{"formula": "wurtzite gallium(III) nitride", "sg": "P6_3mc, hexagonal", "case": "Pd at the Ga position, charge +1, spin 1, about C3v symmetry, nucleus: N with 1 Pd at 1.97 Å and 3 Ga at 2.00 Å, 1.97 Å from the atom with the most spin", "xc": "DFT-HSE06", "¹⁴N isotropic hyperfine coupling constant [MHz]": 1.23, "¹⁴N anisotropic hyperfine constant b (A∥ = a + 2b) [MHz]": -1.97, "e²Qq/h (¹⁴N) [MHz]": 4.37, "EFG asymmetry parameter η": 0.00, "spin density integrated over the atom's Voronoi cell [electrons]": 0.003, "local s-channel spin population (PAW-sphere projection) [electrons]": 0.001}
{"formula": "wurtzite aluminium nitride", "sg": "P6_3mc, hexagonal", "case": "Zn at the Al position paired with Zn at the Al position, charge -1, spin 1/2, about Cs symmetry, nucleus: N with 2 Al at 1.86 Å and 2 Zn at 2.03 to 2.10 Å, with the most spin", "xc": "r2SCAN on HSE06 geometries", "remark": "in a test radical the isotropic part was over 25% off the all-electron value", "¹⁴N isotropic hyperfine coupling constant [MHz]": 30.5, "¹⁴N anisotropic hyperfine constant b (A∥ = a + 2b) [MHz]": 24.9}
{"formula": "h-boron nitride", "case": "Si at the B position paired with a B monovacancy, at the measured lattice, charge -3, spin 1/2, about C1 symmetry, nucleus: N with 2 B at 1.38 to 1.39 Å, 2.56 Å from the atom with the most spin", "xc": "r2SCAN on HSE06 geometries", "remark": "in a test radical the isotropic part was over 25% off the all-electron value", "¹⁴N isotropic hyperfine coupling constant [MHz]": 8.59, "¹⁴N anisotropic hyperfine constant b (A∥ = a + 2b) [MHz]": 1.00}